DFT results

- P diffusion along the Σ11 (113)[1-10] symmetric tilt grain boundary in fcc Rh: r²SCAN (remark: this method missed its lab check) diffusion activation energy along [1-10], including any defect formation 2.14 eV, diffusion activation energy along [33-2], including any defect formation 2.43 eV, activation energy difference relative to bulk diffusion, along the easiest direction 0.07 eV, Q_gb,min − Q_bulk + E_seg -0.72 eV
- Mg diffusion along the Σ = 9 (114)[1-10] symmetric tilt boundary in body-centered cubic Mo: RPBE (remark: the same calculation in r2SCAN missed its lab check) diffusion activation energy along [22-1], including any defect formation 3.56 eV